First-principles data

At the r2SCAN meta-GGA level, RuSnSbO<sub>6</sub> in P4<sub>2</sub>nm shows an elastic shear modulus of 97.4 GPa, an elastic modulus (E) of 255 GPa, a Poisson's ratio σ of 0.31, a density of 6.99 g/cm3, a B of 220 GPa and an A^U of 2.0.
According to r²SCAN+rVV10, AgCN4H4 in P-1 has a dE_g/dP of 21.1 meV/GPa, a calculated derivative of the band gap with respect to ln V of -0.65 eV, a calculated a<sub>V</sub> (lowest direct gap) of 1.60 eV and a B of 31.1 GPa.